- FeGeF6 (space group P-1): r2SCAN+U largest spin moment within a sphere 3.50 μB
- Y2Sc2C (space group P-3m1): r2SCAN largest spin moment within a sphere 0.18 μB
- FeRuIr (space group Imm2): r2SCAN largest spin moment within a sphere 2.92 μB
- rhombohedral Mo₂MnBaO₈ (space group R3̄, #148): r2SCAN+U largest spin moment within a sphere 4.23 μB
- cubic RhMn₂Si (space group F4̄3m, #216): r2SCAN largest spin moment within a sphere 3.63 μB
- tetragonal IrCrAlO₆ (space group P4₂nm, #102): r2SCAN+U largest spin moment within a sphere 2.09 μB, best other order less best altermagnet -75 meV per magnetic atom
- triclinic Mn₂BiCl₈ (space group P1̄, #2): r2SCAN+U+rVV10 largest spin moment within a sphere 4.13 μB
- NaGdSe2 (space group R-3m): r2SCAN+rVV10 largest spin moment within a sphere 6.99 μB
- hexagonal Al₃FeY₂ (space group P6₃/mmc, #194): r2SCAN largest spin moment within a sphere 2.77 μB, best other order less best altermagnet -50 meV per magnetic atom
- orthorhombic VO₂ (space group Imm2, #44): r2SCAN+U largest spin moment within a sphere 1.17 μB, best other order less best altermagnet -318 meV per magnetic atom
- monoclinic Cr₂SrF₆ (space group C2/m, #12): r2SCAN+U largest spin moment within a sphere 3.09 μB
- tetragonal AgVSb (space group P4/nmm, #129): r2SCAN largest spin moment within a sphere 1.44 μB
- monoclinic RhNa₃O₄ (space group P2/c, #13): r2SCAN largest spin moment within a sphere 0.84 μB
- tetragonal Rh₂FeSc (space group P4/mmm, #123): r2SCAN largest spin moment within a sphere 3.48 μB
- TaMn8Ru3 (space group P3m1): r2SCAN largest spin moment within a sphere 2.99 μB
- antiperovskite PdMn₃N (space group Pm3̄m, #221): r2SCAN largest spin moment within a sphere 3.32 μB
- trigonal IrPtNaO₆ (space group P3̄1c, #163): r2SCAN largest spin moment within a sphere 0.70 μB
- BaSrCu3AmO7 (space group Pmm2): r2SCAN+U largest spin moment within a sphere 5.08 μB
- hexagonal GaMnMoC (space group P6̄m2, #187): r2SCAN largest spin moment within a sphere 2.45 μB, mean spin splitting in the top 1 eV of filled states 0.042 eV, mean spin splitting in the bottom 1 eV of empty states 0.029 eV, largest spin polarisation of a current 0.0 %
- NpH2Br (space group R-3m): r2SCAN+rVV10 largest spin moment within a sphere 3.22 μB
- ZrCrP (space group P4/nmm): r2SCAN largest spin moment within a sphere 2.57 μB
- monoclinic Al₃Cr₄Zr₂C₃ (space group C2/c, #15): r2SCAN largest spin moment within a sphere 1.34 μB, best other order less best altermagnet -33 meV per magnetic atom
- Cs3CeSc2Te6 (space group C2/m): r2SCAN+rVV10 largest spin moment within a sphere 1.04 μB
- Y2AlCrO6 (space group P21/c): r2SCAN+U largest spin moment within a sphere 2.40 μB, best other order less best altermagnet -0.6 meV per magnetic atom